β-Si3N4, interstitial hydrogen adjacent to an aluminum atom occupying a silicon lattice site, net spin 0 μB at charge 0 and 1 μB at charge -1, in a metastable form at charge -1 by DFT-HSE06 (remark: one charge is never the lowest (negative U)) => total mass-weighted distortion ΔQ (0/-1) 2.01 amu^½ Å, peak atomic displacement for the 0/-1 charge-state pair 0.19 Å
α-GaN, interstitial iron, net spin 4 μB at charge +2 and 3 μB at charge +1 by DFT-r2SCAN => total mass-weighted distortion ΔQ (+2/+1) 3.66 amu^½ Å, peak atomic displacement for the +2/+1 charge-state pair 0.38 Å
zinc-blende GaAs [F-43m, #216], interstitial ruthenium, net spin 0 μB at charge +2 and 1 μB at charge +1 by HISS => total mass-weighted distortion ΔQ (+2/+1) 2.88 amu^½ Å, peak atomic displacement for the +2/+1 charge-state pair 0.14 Å
diamond cubic Si [Fd-3m, #227], substitutional tin adjacent to substitutional gallium, net spin 0 μB at charge +1 and 1 μB at charge 0 by DFT-HSE06 (remark: one charge would lose its carrier to a band) => total mass-weighted distortion ΔQ (+1/0) 1.19 amu^½ Å, peak atomic displacement for the +1/0 charge-state pair 0.07 Å
alpha-Al2O3 [R-3c], La on Al's site next to a vacancy of O, net spin 0 μB at charge 0 and 1 μB at charge -1 by DD-r2SCAN => total mass-weighted distortion ΔQ (0/-1) 2.33 amu^½ Å, peak atomic displacement for the 0/-1 charge-state pair 0.16 Å
wurtzite AlN, chlorine atom occupying a nitrogen lattice site, net spin 1 μB at charge +1 and 0 μB at charge 0, in a metastable form at charge 0 by HISS => total mass-weighted distortion ΔQ (+1/0) 1.50 amu^½ Å, peak atomic displacement for the +1/0 charge-state pair 0.14 Å
near-interface O vacancy in GeO2/Ge(110), 4.4 Å into the amorphous GeO2 from interface 1, at a site bonded to 2 Ge by DFT-HSE06 (remark: one site in one model; a metastable level; this method missed its lab check; includes rebonding) => mass-weighted distortion ΔQ (+2/+1) 15.3 amu^½ Å
rock-salt MgO, platinum atom occupying a magnesium lattice site, net spin 1 μB at charge -1 and 0 μB at charge -2 by HISS => total mass-weighted distortion ΔQ (-1/-2) 12.59 amu^½ Å, peak atomic displacement for the -1/-2 charge-state pair 0.84 Å
wurtzite ZnO [P63mc, #186], phosphorus atom occupying an oxygen lattice site, net spin 0 μB at charge +5 and 1 μB at charge +4, in a metastable form at charge +5 by HISS (remark: it has rearranged away from the named sites; the same atoms are lower as another defect; one charge is never the lowest (negative U); an unsure charge correction) => total mass-weighted distortion ΔQ (+5/+4) 5.94 amu^½ Å, peak atomic displacement for the +5/+4 charge-state pair 0.45 Å
α-quartz SiO2 [P3221, #154], interstitial hydrogen adjacent to a fluorine atom occupying an oxygen lattice site, net spin 0 μB at charge +2 and 1 μB at charge +1, in a metastable form at charge +1 by HISS (remark: one charge is never the lowest (negative U); the pair isn't bound at some charges) => total mass-weighted distortion ΔQ (+2/+1) 9.70 amu^½ Å, peak atomic displacement for the +2/+1 charge-state pair 0.75 Å
cubic diamond (C), interstitial hydrogen adjacent to substitutional beryllium, net spin 1 μB at charge 0 and 0 μB at charge -1 by HISS => total mass-weighted distortion ΔQ (0/-1) 0.51 amu^½ Å, peak atomic displacement for the 0/-1 charge-state pair 0.12 Å
4H-SiC, silicon vacancy adjacent to a carbon antisite on the silicon site, on the hexagonal site of Si and the quasi-cubic site of Si, net spin 3 μB at charge -1 and 2 μB at charge -2 by DD-r2SCAN (remark: the spin is unsure) => total mass-weighted distortion ΔQ (-1/-2) 0.71 amu^½ Å, peak atomic displacement for the -1/-2 charge-state pair 0.05 Å
interstitial H at the interface between SiO2 and Si0.5Ge0.5(001) strained to the Si lattice, 0.6 Å into the amorphous SiO2 from interface 1, bonded to 1 Si at charge +1, bonded to 1 Si at charge -1 by DFT-HSE06 (remark: one site in one model; includes a wider rearrangement of the stack; its rebonding leaves an atom further out short of a bond; this method missed its lab check) => mass-weighted distortion ΔQ (0/-1) 7.1 amu^½ Å
diamond-cubic Ge, interstitial oxygen adjacent to a germanium vacancy, net spin 0 μB at charge 0 and 1 μB at charge -1 by DFT-HSE06 => total mass-weighted distortion ΔQ (0/-1) 2.83 amu^½ Å, peak atomic displacement for the 0/-1 charge-state pair 0.13 Å
HfSiO4 [I41/amd], Mn on Hf's site, net spin 4 μB at charge -1 and 5 μB at charge -2 by DD-r2SCAN => total mass-weighted distortion ΔQ (-1/-2) 2.96 amu^½ Å, peak atomic displacement for the -1/-2 charge-state pair 0.20 Å
ZrSiO4 [I41/amd], Al on Si's site, net spin 2 μB at charge +1 and 1 μB at charge 0 by DFT-HSE06 (remark: the same atoms are lower as another defect) => total mass-weighted distortion ΔQ (+1/0) 2.30 amu^½ Å, peak atomic displacement for the +1/0 charge-state pair 0.17 Å
β-Ga2O3, gallium vacancy adjacent to a nitrogen atom occupying an oxygen lattice site, on the Ga site with 4 O neighbours at a mean 1.84 Å and the O site with 3 Ga neighbours at a mean 1.87 Å, net spin 0 μB at charge +2 and 1 μB at charge +1 by DFT-r2SCAN (remark: one charge is never the lowest (negative U); the same atoms are lower as another defect; it has rearranged away from the named sites) => total mass-weighted distortion ΔQ (+2/+1) 2.81 amu^½ Å, peak atomic displacement for the +2/+1 charge-state pair 0.20 Å
zinc-blende ZnSe, zinc vacancy, net spin 1 μB at charge +1 and 0 μB at charge 0 by DFT-HSE06 (remark: the same atoms are lower as another defect) => total mass-weighted distortion ΔQ (+1/0) 3.62 amu^½ Å, peak atomic displacement for the +1/0 charge-state pair 0.22 Å
InGaZnO4 [P2/m, #10], zinc vacancy adjacent to a nitrogen atom occupying an oxygen lattice site, with its cations ordered, on the O site with 2 Ga + 2 Zn neighbours at a mean 1.99 Å, net spin 2 μB at charge +1 and 1 μB at charge 0 by DFT-r2SCAN (remark: one charge is never the lowest (negative U)) => total mass-weighted distortion ΔQ (+1/0) 3.13 amu^½ Å, peak atomic displacement for the +1/0 charge-state pair 0.19 Å
BN [F-43m, #216], cobalt atom occupying a boron lattice site, net spin 2 μB at charge 0 and 3 μB at charge -1 by DFT-r2SCAN => total mass-weighted distortion ΔQ (0/-1) 0.57 amu^½ Å, peak atomic displacement for the 0/-1 charge-state pair 0.06 Å
alpha-quartz GeO2 [P3121, #152], boron atom occupying a germanium lattice site, net spin 1 μB at charge 0 and 0 μB at charge -1 by DD-r2SCAN => total mass-weighted distortion ΔQ (0/-1) 6.17 amu^½ Å, peak atomic displacement for the 0/-1 charge-state pair 0.70 Å
cubic Y2O3 [Ia-3, #206], manganese atom occupying an yttrium lattice site, on the Y site with 6 O neighbours at a mean 2.28 Å, net spin 3 μB at charge +1 and 4 μB at charge 0 by HISS => total mass-weighted distortion ΔQ (+1/0) 3.07 amu^½ Å, peak atomic displacement for the +1/0 charge-state pair 0.41 Å
HfZrO4 [Pc, #7], rhodium atom occupying a hafnium lattice site, net spin 1 μB at charge -4 and 0 μB at charge -5, in a metastable form at charge -5 by DFT-HSE06 (remark: it has rearranged away from the named sites; one charge is never the lowest (negative U)) => total mass-weighted distortion ΔQ (-4/-5) 3.61 amu^½ Å, peak atomic displacement for the -4/-5 charge-state pair 0.25 Å
monoclinic ZrO2 [P21/c, #14], gallium atom occupying a zirconium lattice site, net spin 2 μB at charge +1 and 1 μB at charge 0, in a metastable form at charge 0 by DD-r2SCAN (remark: the same atoms are lower as another defect) => total mass-weighted distortion ΔQ (+1/0) 3.86 amu^½ Å, peak atomic displacement for the +1/0 charge-state pair 0.38 Å